Simulation summary

Q: What does r2SCAN ΔSCF on r2SCAN+rVV10 geometries give for an F atom (bonded to Xe, and to Hf of the surface) of intact adsorbed XeF2 on bare m-HfO<sub>2</sub>(001) surface (coverage 0.95 per nm²) (remark: not checked against measurements; the surface is metastable, as it has a lower form; at best metastable, as a reacted form is lower)?
A: The F 1s CLS in the initial-state approximation, relative to F bonded to Xe in isolated XeF<sub>2</sub> molecules is 1.44 eV.

Task: estimate the r2SCAN+rVV10 result for the etch step (*Ge)(*GeH)2Ge(OH) + H2O(g) + NH3(g) → (*Ge)(*GeH)Ge(OH)2 + *GeH2 + NH3(g) (H2O breaking the Ge-Ge chain bond, with NH3 as the proton's relay) on Ge(110) with a monolayer of H (one on each outermost Ge atom) (1.36 nm² cell) (remark: its k-points omit Γ, so the gap may be too wide).
Answer: E<sub>HOMO</sub> − E<sub>vac</sub> of the slab before reaction -5.13 eV, lowest unoccupied level of the slab relative to the vacuum level before reaction -3.00 eV and highest occupied eigenvalue of the reacted slab, referenced to the vacuum level, with no gas-phase products present -5.10 eV

Q: What does rev-vdW-DF2 give for Ir(MeCp)(chd) adsorbed on Ir(211) precovered with 7.7 NH per nm² (1.82 nm² cell, chd: 1,3-cyclohexadiene) (remark: this method missed its lab check on clean surfaces; an adsorbate's ring lies on the surface, and has nearly left its metal)?
A: The surface binding energy of the adsorbate, E<sub>b</sub> (negative if bound) is -1.80 eV.

Q: What does r2SCAN on HSE06 geometries give for Be on Ga's site next to Mn on Ga's site in wurtzite GaN (P63mc) (charge +1, spin 1, about Cs symmetry, nucleus: Ga with 4 N at 1.93 to 2.01 Å, 3.2 Å from the atom with the most spin, mean of 2 alike) (remark: the isotropic part lacks core polarization; in a test radical the isotropic part was over 25% off the all-electron value)?
A: The gallium-69 contact hyperfine constant is 23.3 MHz and the axial hyperfine coupling constant b of ⁶⁹Ga (with A∥ = a + 2b) is 2.20 MHz.

Q: What does PBE0-D3(BJ) on r2SCAN+rVV10 geometries give for one triplet O2 molecule in As<sub>2</sub>Se<sub>3</sub> in non-crystalline form (at one cell's lowest site, centred 2.8 Å from the nearest atom of the undisturbed glass, closest contact O to As 3.00 Å) (remark: not checked against measurements; a learned potential made the glass; the search can miss sites where the gas takes an electron or reacts)?
A: The solution energy (relative to the free gas, negative if bound) is -0.05 eV.

Task: estimate the PBEsol result for rock salt Zn0.67Mg0.33O with S on 2.08% of the anion sites (stress-free, one quasi-random Zn32Mg16O47S cell) (remark: not checked against measurements).
Answer: a-axis lattice parameter 4.268 Å

Task: estimate the LC-ωPBE-D3(BJ)/SMD//B3LYP-D4 result for the Ge(GeH<sub>3</sub>)<sub>3</sub>-H + ClO⁻ reaction (aqueous Ge–H oxidation, Ge cluster model) (3 further explicit waters, etchant at 1 mol/L, one-step oxidation) (remark: this method missed its lab check).
Answer: complexation free energy at 25 °C (reactant complex minus separated reactants) 29.5 kJ/mol, Gibbs energy of the transition state relative to the separated reactants (Ge-O forms, H-O forms, Ge-H breaks and O-Cl breaks, 25 °C) 130.0 kJ/mol and G<sub>rel</sub> of the product complex (25 °C, reference: infinitely separated reactants) -309.1 kJ/mol

Q: What does r2SCAN+rVV10 give for a neutral S atom on Si's site in otherwise bare Si(001)-2×1 surface with a full top layer of As atoms (2.36 nm² cell) (remark: includes a rearrangement of the surface)?
A: The average bond distance ⟨r⟩ to the surrounding host atoms for S in the second atomic plane is 2.22 Å, the average S–host bond length, third atomic layer, between dimer rows is 2.31 Å and the d̄(S–host), third layer, under-row site is 2.27 Å.

Q: What does RPBE//rev-vdW-DF2 give for CH<sub>2</sub>CNCCH on the Co/Si-terminated (110) surface of CoSi<sub>2</sub> (remark: the same calculation in rev-vdW-DF2 missed its lab check)?
A: The surface binding energy of the adsorbate, E<sub>b</sub> (negative if bound) is -2.60 eV and the formation energy referenced to gas-phase CH<sub>4</sub>, NH<sub>3</sub> and H<sub>2</sub> is 7.05 eV.

Task: estimate the r2SCAN+rVV10 result for a zero-bias junction of FE Hf<sub>0.5</sub>Zr<sub>0.5</sub>O<sub>2</sub>(001) (Pca2_1) with Ti-terminated TiN(111) on both sides (8 cation planes thick, ordered alloy, rock-salt TiN strained to fit the film, abrupt single-domain model, polarization counted from cubic fluorite, with Nb in place of all the outermost cations and 1/2 O added for each outermost cation at its top interface, polarized toward the top interface) (remark: not checked against measurements).
Answer: out-of-plane polarisation at the film centre normalised to the bulk value 105 %

Task: estimate the LDA result for bilayer MoSSe along the AbA BcB → AbA CaC sliding path (bottom layer Se-Mo-S, top layer S-Mo-Se, read upward) (at -4% biaxial strain, sites lettered from the bottom, anions in capitals) (remark: not checked against measurements).
Answer: shear DW energy (FK model) 1.202 eV/nm, Frenkel-Kontorova tensile soliton energy 1.899 eV/nm and tensile soliton width (Frenkel-Kontorova model) 6.33 nm

Q: What does HISS give for an O vacancy near the interface of SiO2 on Si(110) (2.4 Å into the amorphous SiO2 from interface 1, at a site bonded to 2 Si) (remark: one site in one model; one charge is only metastable; not converged with the cell's size; the same calculation in HSE06 missed its lab check)?
A: The thermodynamic transition level ε(+2/0) relative to the Si valence band maximum is -0.75 eV.

Task: estimate the r²SCAN result for substitutional In on the Ga site at the P-core 90° Shockley partial in gallium(III) phosphide (GaP) (F-43m) (Burgers vector 1/6⟨112⟩, line along ⟨110⟩, glide plane (111), core structure: glide set, with the double-period reconstruction, one defect per 15.4 Å of line).
Answer: nearest-neighbor distance of In in bulk, q = 0 2.50 Å, Löwdin charge of In in the bulk, charge state 0 0.32 e and relaxation volume Ω<sub>rel</sub> in the bulk for charge state 0 10.0 Å3

Task: estimate the optB88-vdW on rev-vdW-DF2 geometries result for an ordered monolayer of the carboxylic acid C9H18O2 (R-COOH → RCOO* + ½ H2, R = octyl) on (111) face of bare platinum (4.28 molecules per nm², 2 per cell) (remark: this kind of calculation missed its lab check; such changes were mostly too negative; noisy by about 0.05 eV).
Answer: coating-induced work function change -2.01 eV

Q: What does HSE06 give for B on the N site complexed with B-site Al in h-boron nitride (P6<sub>3</sub>/mmc) (at the measured lattice, charge +3, spin 1/2, about Cs symmetry)?
A: The summed spin population Σρ(Al) is 0.11 electrons, the summed spin population Σρ(B) is 0.68 electrons and the summed spin population Σρ(N) is 0.21 electrons.

Task: estimate the r2SCAN+rVV10 result for ZrCp(NMe2)3 adsorbed on hydroxylated rutile SnO2(110), with 4.7 terminal OH and 4.7 bridging OH per nm² (coverage 0.78 per nm², intact) (remark: the gap nearly closes, so it's sensitive to the cell and method; at best metastable, as a reacted form is lower in r2SCAN+rVV10).
Answer: Q<sub>Bader</sub>(adsorbate), net 0.10 e and adsorption-induced vacuum level shift -0.54 eV

Task: estimate the HSE06 result for nitrogen on the oxygen site near the interface of a-HfO<sub>2</sub> on a-InGa<sub>3</sub>Zn<sub>2</sub>O<sub>8</sub> (0.6 Å into the amorphous InGa3Zn2O8 from interface 1, at a site bonded to 1 Ga + 1 Hf + 1 Zn, Fermi level at the VBM of amorphous InGa3Zn2O8, against N2 molecules and O2 molecules) (remark: one site in one model; includes a wider rearrangement of the stack; not converged with the cell's size; not checked against measurements).
Answer: formation energy (q = +4) -5.66 eV, formation energy (q = +3) -3.63 eV, formation energy (q = +2) -1.17 eV and formation energy (q = +1) 1.57 eV

Task: estimate the LAK with a full core hole on r2SCAN geometries result for an O atom (neighbours Ga at 1.87 Å (which has 4 O), Ga at 1.89 Å (4 O), Ga at 1.91 Å (3 O); 2.98 Å from the defect) at an O vacancy (charge 0; the missing O was bonded to 1 Ga and 2 Zn; nearest metals Ga at 1.4 Å, Zn at 1.5 Å, Zn at 1.8 Å, Ga at 3.3 Å and Ga at 3.4 Å) in amorphous oxide of Ga and Zn in the atomic ratio 1:1 (remark: such values missed their lab check; a learned potential made the glass).
Answer: oxygen K-edge absorption threshold shift ΔE relative to the same atom in the absence of the defect -0.64 eV and shift in the center of gravity of the O K-edge absorption relative to the same atom without the defect 0.03 eV

Q: What does ωB97M-V/SMD//B3LYP-D4 with no outer waters give for aqueous [Pt(C3H4N2)(OH)4(H2O)] (octahedral, singlet, ligand bound by 1 ring N, protonated at ring N; ligand, in any protonation state: imidazole)?
A: The intrinsic atomic orbital partial charge on platinum is 1.70 e, the intrinsic atomic orbital charge on the imidazole ligand is 0.32 e, the IAO group charge averaged over the hydroxide ligands is -0.56 e, the OH2 ligand group charge from intrinsic atomic orbital analysis is 0.20 e and the intrinsic atomic orbital (IAO) charge of the most positive hydrogen is 0.445 e.

Q: What does PBE0-D3(BJ)/SMD//B3LYP-D4 give for the aqueous cleavage of the Hf-O bond of Hf(OH)3-OY(OH)2(H2O) (a cluster model of doped or mixed HfO2) by acid hydrolysis with H3O⁺ (3 further explicit waters, etchant at 1 mol/L, hydrolysis) (remark: this method missed its lab check; includes the metal's uptake of water; the metal may hold too few waters; forms with a further bridge, which can be much lower, were left out)?
A: The complexation free energy at 25 °C (reactant complex minus separated reactants) is -124.1 kJ/mol.

Q: What does r2SCAN+rVV10 give for a rearranged form of bare monoclinic ZrO2(001), after adsorbing 8.4 HCl per nm² (1.07 nm² cell) (remark: a rebuilt layer, which a real surface needn't reach; from a provisional projection)?
A: The mean ICOHP per H-O bond, added H with 1 O neighbors is -9.10 eV and the average H–O ICOBI of added H atoms coordinated to 1 O is 0.73.

Task: estimate the rev-vdW-DF2 result for the surface reaction MoCl<sub>4</sub>(ads) + B(ads) → MoCl<sub>3</sub>(ads) + BCl(ads) on Mo(321) bearing 16.2 preadsorbed B per nm² (1.11 nm² cell) (remark: this method missed its lab check on clean surfaces' barriers; the search may have missed a lower arrangement of the layer; only an estimate, as no saddle converged).
Answer: ΔΔE_TS (covered − clean, each vs. gas phase) 1.75 eV

Q: What does PBEsol ΔSCF on HSE06 geometries give for an O atom (bonded to 2 Zn at 1.97 to 2.29 Å and 2 In at 2.14 to 2.21 Å; 2.6 Å from the defect's centre; 3.2 Å into the amorphous In3GaZn2O8 from the interface) at an O vacancy (charge 0; 5.2 Å into the amorphous In3GaZn2O8 from the interface) in a stack of amorphous Al<sub>2</sub>O<sub>3</sub> film on amorphous In<sub>3</sub>GaZn<sub>2</sub>O<sub>8</sub> (remark: atoms' shifts narrowly missed their lab check; one small model of the interface)?
A: The E<sub>B</sub> − ⟨E<sub>B</sub>⟩ for O 1s (average taken inside the amorphous In<sub>3</sub>GaZn<sub>2</sub>O<sub>8</sub> without the defect) is -0.18 eV, the initial-state term of the O 1s XPS chemical shift, measured from the mean peak position within the amorphous In<sub>3</sub>GaZn<sub>2</sub>O<sub>8</sub> layer of the model without the defect is 0.12 eV and the final-state contribution to the O 1s core-level shift relative to the mean line inside defect-free amorphous In<sub>3</sub>GaZn<sub>2</sub>O<sub>8</sub> is -0.30 eV.

Task: estimate the r²SCAN result for an O atom (bonded to 3 Ga; 3.15 Å from the defect) at an O vacancy holding two H (charge +2; as one H on metal and a hydroxyl; the missing O was bonded to 3 Ga; nearest metals Ga at 1.8 Å, Ga at 1.9 Å, Ga at 2.3 Å, Ga at 3.0 Å and Ga at 3.7 Å) in am-Ga<sub>2</sub>O<sub>3</sub> (remark: such values missed their lab check; a learned potential made the glass).
Answer: ¹⁷O quadrupolar coupling constant C_Q 4.61 MHz and electric-field-gradient (EFG) asymmetry η 0.60